DFT results

SrRuFeO6 (P312) | PBEsol (remark: doubtful: a reported test of magnetic order or of stability may not show what is said of it) | magnetization M: 0.0 Bohr magnetons per atom
cubic LaAlO3 | RS-DDH | calculated band gap: 5.3 eV [lab value: LaAlO3 (amorphous): band gap = 5.6 eV]
Y5AsSe4 (Immm) | PBEsol | density of electronic states g(E) within roughly 0.2 eV on either side of the Fermi level: 0.432 states/eV per atom
NaH2I (P2_1/m) | r2SCAN+D3(BJ) | ΔH_f: -0.8 eV per atom